[r2SCAN molecular dynamics] cubic Ga1 Sb1 [F4̄3m, #216], Ga primary knock-on atom (PKA), bonded to 4 Sb, 144-atom cell at 0 K, kicked along [-1 -0.72 0.65], 11° from pointing at a bonded neighbour, on a line that passes 0.5 Å from the Sb atom 2.6 Å ahead (remark: not checked against measurements; the pseudopotentials are a few % off in the closest collision; from the kinematics of one head-on collision with a free atom): minimum H ion energy to give the threshold recoil (for any lasting damage) = 267 eV, minimum He ion energy to give the threshold recoil (for any lasting damage) = 73.0 eV, minimum B ion energy to give the threshold recoil (for any lasting damage) = 32.3 eV, minimum F ion energy to give the threshold recoil (for any lasting damage) = 22.3 eV, minimum Ar ion energy to give the threshold recoil (for any lasting damage) = 16.2 eV, minimum As ion energy to give the threshold recoil (for any lasting damage) = 15.0 eV
[r2SCAN molecular dynamics] hexagonal Ga1 N1 [P6₃mc, #186], N primary knock-on atom (PKA), wurtzite structure, bonded to 4 Ga, 192-atom cell at 0 K, kicked along [0.11 0.08 -0.19 -1], 10° from pointing at a bonded neighbour, on a line that passes 0.3 Å from the Ga atom 1.9 Å ahead (remark: not checked against measurements; from the kinematics of one head-on collision with a free atom): minimum H ion energy to give the threshold recoil (for any lasting damage) = 124 eV, minimum He ion energy to give the threshold recoil (for any lasting damage) = 45.0 eV, minimum B ion energy to give the threshold recoil (for any lasting damage) = 31.6 eV, minimum F ion energy to give the threshold recoil (for any lasting damage) = 31.8 eV, minimum Ar ion energy to give the threshold recoil (for any lasting damage) = 40.5 eV, minimum As ion energy to give the threshold recoil (for any lasting damage) = 58.6 eV